First-principles data

According to LDA, alpha-cristobalite silicon(IV) oxide [P41212] has a bulk modulus of 11 GPa. Experiment gives it a bulk modulus of 16.4 GPa (α-cristobalite, 298 K, adiabatic).